Simulation summary

Within QSGW, monoclinic Na$_2$PtO$_3$ [C2/m] is found to have a calculated min. direct gap of 4.453 eV.
Within DFT-PBEsol, tetragonal Rb$_2$TeCl$_4$I$_2$ [I4/m] is found to have an average electron effective mass of 0.55 mₑ.
monoclinic C$_4$H$_{16}$Cl$_4$FeN$_2$ [P2$_1$/c] was studied in rVV10, where its lowest zone-center optical phonon frequency (negative if imaginary) equals 31.64 1/cm.
HfVSn3S10 [P3m1] was studied in HLE17, where its largest local magnetic moment (spin contribution) equals 2.046 μ_B.
Within DFT-PBEsol, hexagonal Mn [P6$_3$/mmc] (at 10 GPa) is found to have an electronic density of states near the Fermi level (within about 0.2 eV) of 1.270 states/eV per atom.
tetragonal Ir$_{12}$Co$_2$Ru [I4/m] was studied in PET-OMat-S (machine-learned potential), where its E$_f$ equals -0.01 eV/atom.
Within DFT (r2SCAN), tetragonal KGaTe$_2$ [I-42d] is found to have a mean atomic volume of 36.4 Å³/atom.
tetragonal Fe$_2$PtNi$_3$ [P4/mmm] (-0.8% biaxial strain in the (001) plane) was studied in DFT-PBEsol, where its relative change in the (001) interplanar spacing equals 0.946 %.
Within PET-MAD-S 1.6 (machine-learned potential), tetragonal Pb$_4$SnS$_3$Se$_2$ [I4/mmm] is found to have an E$_f$ of -0.63 eV/atom.
Within DFT (r2SCAN), orthorhombic ordered Ge$_{0.25}$Sn$_{0.75}$Te$_{0.25}$Se$_{0.75}$ [Amm2] is found to have a mean atomic volume of 28.0 Å³/atom.
Within PET-MAD-S 1.6 (machine-learned potential), tetragonal Pb$_5$SnSe$_3$S$_3$ [P4/mmm] is found to have an elastic stiffness coefficient c$_{44}$ of 14.12 GPa, a polycrystalline Poisson's ratio ν (Hill average) of 0.293, a longitudinal acoustic velocity (polycrystalline average) of 3.392 km/s, a polycrystalline transverse sound velocity of 1.837 km/s and a Debye temperature Θ$_D$ from the average sound velocity of 201.3 K.
dimorphite (As4S3) [Pnma] was studied in mBEEF, where its hole effective mass m$_h$* harmonically averaged over directions equals 2.170 mₑ.
hexagonal CsScS$_2$ [P6$_3$/mmc] (at 0.5 GPa) was studied in vdW-DF3-opt2, where its calculated E$_g$ equals 1.56 eV.
Within HSE06+D3(BJ), monoclinic YTaS$_4$ [P2/m] is found to have a mean atomic volume of 21.6 Å³/atom.
Within optPBE-vdW, cubic BaCrF$_6$ [Fm-3m] (spins up-up-down) (remark: doubtful: the smearing may have much effect on the result) is found to have an E − E(FM start) of 4.016 meV per Cr atom.
orthorhombic PtSeO$_4$ [Cmcm] was studied in optPBE-vdW, where its mean atomic volume equals 12.4 Å³/atom.